Q: What does r2SCAN meta-GGA give for an In atom (with a share of the trapped electrons; neighbours O at 2.01, 2.15, 2.17 and 2.36 Å; nearest metal Ga at 2.63 Å; 1.63 Å from the defect) at an O vacancy with one H 4.0 Å away (charge -1; as H on metal; the missing O was bonded to 2 In and 2 Zn; the metals nearest to the vacant site are Ga at 1.6 Å, In at 1.6 Å, Zn at 2.1 Å, Ga at 3.2 Å and Zn at 3.4 Å) in In-Ga-Zn oxide (amorphous, 3:1:1 metal atomic ratio) (remark: a learned potential made the glass; it may ionize in a larger cell; metals trap two of the electrons, and in HSE06 such forms are almost never as stable as charge +1)?
A: The additional s electron count in the atom's sphere compared with its defect-free value is 0.09.

Task: estimate the RPBE on r2SCAN geometries result for a Rh substitutional (Rh(Ta)) in Ta [Im-3m, cubic] (remark: not checked against measurements).
Answer: solution energy of Rh relative to bulk Rh -1.31 eV

Task: estimate the HSE06 hybrid DFT result for Er on Zn's site in zinc-blende ZnS [F-43m] (remark: this method missed its lab check).
Answer: most positive thermodynamically stable charge state 1 e and lowest value of q among the stable charge states 0.00 e

Task: estimate the r2SCAN+rVV10 result for a 4-atom tungsten nucleus on the clean IrO2(110) surface (non-reacted adsorption configuration) (remark: this method missed its lab check; may include a change of the surface itself; a larger cell may hold a lower, longer shape; rests on an intact structure that is metastable against reacting with the surface; the thin slab distorts).
Answer: energy of the non-flat (heaped or upright) geometry referenced to the flat-lying geometry 0.00 eV

Task: estimate the r2SCAN meta-GGA result for •C(C)_3 defect near the interface of SiO2 on diamond(111) (0.7 Å into the diamond from interface 1, total charge +1, reaction: C-H + H on an anion → bare C + H2) (remark: one path at one site in one model; not checked against measurements).
Answer: energy of the initial state relative to the neutral dangling bond alone, H2 in the gas and a hole at the valence edge of diamond -2.33 eV, energy of the transition state relative to the neutral dangling bond alone, H2 in the gas and a hole at the valence edge of diamond 0.69 eV and energy of the final state relative to the neutral dangling bond alone, H2 in the gas and a hole at the valence edge of diamond 0.32 eV

Q: What does RPBE//rev-vdW-DF2 give for HCOOH* → CHOH* + O* on Ru(0001) already carrying 2.9 × 10¹⁴ CH2CHCH2/cm² (simulation cell of 1.02 nm² in the surface plane) (remark: not checked against measurements; an adsorbed state may be short-lived)?
A: The reaction energy for separately adsorbed reactants and products is 0.05 eV.

Task: estimate the G0W0@ωB97X-D3(BJ)//ωB97X-D3(BJ) result for gaseous Ni(MeCp)2 (name: bis(methylcyclopentadienyl)nickel) (remark: not checked against measurements).
Answer: EB of occupied level 1 (numbered from the HOMO, degenerate levels grouped) 6.7 eV, EB of occupied level 2 (numbered from the HOMO, degenerate levels grouped) 8.5 eV, EB of occupied level 3 (numbered from the HOMO, degenerate levels grouped) 8.5 eV, EB of occupied level 4 (numbered from the HOMO, degenerate levels grouped) 8.8 eV, EB of occupied level 5 (numbered from the HOMO, degenerate levels grouped) 8.9 eV and EB of occupied level 6 (numbered from the HOMO, degenerate levels grouped) 9.3 eV

Task: estimate the LC-ωPBE-D3(BJ)/SMD//B3LYP-D4 result for the aqueous cleavage of the Ge-Ge bond of Ge(OH)3-GeH3 (a cluster model of germanium) by OH⁻ with N(CH3)4⁺ (3 further explicit waters, etchant at 1 mol/L, its parts already together, associative path) (remark: this method missed its lab check; the change with temperature is unreliable; ωB97M-V's barriers for Ge and SiGe are far above those from measured etch rates).
Answer: log10 of the reaction rate per bond in 1/s from the Eyring equation at 80 °C with the preassociated etchant complex at 1 M -0.4

Task: estimate the RPBE//rev-vdW-DF2 result for the step in which adsorbed CHCHCHC and adsorbed O react to give adsorbed CCHCHC and adsorbed OH on Pt(111) (remark: not checked against measurements).
Answer: reaction energy for separately adsorbed reactants and products 0.00 eV

Task: estimate the DD-r2SCAN result for the Zn-In pair (Zn(Ga)–In(Ga)) in GaN (μ_tot(q = 0) = 1 μB, μ_tot(q = -1) = 0 μB) (remark: such values missed their lab check).
Answer: classical (Franck-Condon) emission energy for radiative electron capture at charge 0 2.45 eV and E_opt (vertical), hole photoionization to the valence band from charge 0 1.24 eV

Q: What does r2SCAN+rVV10 give for the reaction I* + H* → HI(g) (recombinative desorption) at two bonded surface atoms (Si-I and Ge-H) on otherwise passivated Si(110):H surface (periodic cell with a 1.25 nm² cross section)?
A: The difference in surface-normal dipole per cell, reacted surface without any gaseous product minus the step's starting surface (positive towards the vacuum) is 0.05 e Å.

Task: estimate the r2SCAN molecular dynamics result for one impact of a neutral 25 eV Ne atom on a-Si3N4 with F and NH after structural rearrangement (along the normal, straight-in line passing 1.77 Å from H (z = +0.7 Å) and 1.30 Å from N (z = 0), z from the top, slab at 0 K) (remark: one trajectory, not a mean; a learned potential made the glass).
Answer: kinetic energy of the retained atoms at the end of the 201 fs run 8.54 eV, ΔPE at the last time step (201 fs) 6.73 eV and total energy absorbed by the damping that represents the bulk at the final time of 201 fs 4.19 eV